Calculated properties

Formula & Symmetry & System & expt. & Functional & Result \\
\hline
As₂BGa & R3m, rhombohedral & -1.5% uniaxial deformation along [0001] & - & GGA-PBEsol & average transverse strain 0.329 % \\
SeTeZn₂ & P4̄m2, tetragonal & - & - & Stillinger-Weber (force field) & V/N 25.6 Å³/atom \\
Mo & - & - & bulk modulus 261 GPa (293 K) & GGA-PBEsol & bulk modulus B 282 GPa \\
rock-salt YSb & Fm-3m & - & bulk modulus 66 GPa (NaCl type) & PET-OMAD-S (machine-learned potential) & bulk modulus B 66 GPa \\